{"compound": "Sb₂S₃(100)/CaMoO₄(001) junction", "method": "r2SCAN+rVV10 with HSE06 band edges", "valence offset (film less substrate) [eV]": 2.59, "conduction offset (film less substrate) [eV]": -0.440}
{"compound": "YCrO₃(110)/TiO₂(101) (P4₂/mnm) junction", "method": "r2SCAN+rVV10 with HSE06 band edges", "valence offset (film less substrate) [eV]": -0.121, "conduction offset (film less substrate) [eV]": 0.937}
{"compound": "ZnSnP₂(100)/Cu₂WS₄(001) junction", "method": "r2SCAN+rVV10 with HSE06 band edges", "valence offset (film less substrate) [eV]": 0.897, "conduction offset (film less substrate) [eV]": 0.312}
{"compound": "C2/c CaAl4O7(110) on R-3m KPrO2(10-14)", "method": "r2SCAN+rVV10 with HSE06 band edges", "remark": "4f levels left out", "valence offset (film less substrate) [eV]": -0.828, "conduction offset (film less substrate) [eV]": 0.0278}
{"compound": "ZnCl₂(010)/InGaSb₂(001) [zincblende (100)] junction", "method": "r2SCAN+rVV10 with HSE06 band edges", "valence offset (film less substrate) [eV]": -3.59, "conduction offset (film less substrate) [eV]": 1.86}
{"compound": "InGaO₃(112̄0)/BaSnO₃(110) junction, lattice match 2", "method": "r2SCAN+rVV10 with HSE06 band edges", "valence offset (film less substrate) [eV]": -0.136, "conduction offset (film less substrate) [eV]": 0.577}
{"compound": "P-3m1 MgBr2(0001) on P4mm BaTiO3(100)", "method": "r2SCAN+rVV10 with HSE06 band edges", "valence offset (film less substrate) [eV]": -0.721, "conduction offset (film less substrate) [eV]": 1.45}
{"compound": "RbCl(100)/rhombohedral GeTe(112̄0) junction", "method": "r2SCAN+rVV10 with HSE06 band edges", "valence offset (film less substrate) [eV]": -2.91, "conduction offset (film less substrate) [eV]": 2.68}
{"compound": "I222 Ag2BaSnSe4(001) on P63mc AlN(11-20)", "method": "r2SCAN+rVV10 with HSE06 band edges", "valence offset (film less substrate) [eV]": 2.80, "conduction offset (film less substrate) [eV]": -1.97}
{"compound": "MgAl₂O₄(100)/BaSnO₃(100) junction", "method": "r2SCAN+rVV10 with HSE06 band edges", "valence offset (film less substrate) [eV]": 0.127, "conduction offset (film less substrate) [eV]": 4.81}
{"compound": "RbAlF₄(001)/CaWO₄(001) junction", "method": "r2SCAN+rVV10 with HSE06 band edges", "valence offset (film less substrate) [eV]": 0.511, "conduction offset (film less substrate) [eV]": 4.59}
{"compound": "P63/m PrBr3(10-10) on P42/mnm TiO2(101)", "method": "r2SCAN+rVV10 with HSE06 band edges", "remark": "4f levels left out", "valence offset (film less substrate) [eV]": 0.250, "conduction offset (film less substrate) [eV]": 1.18}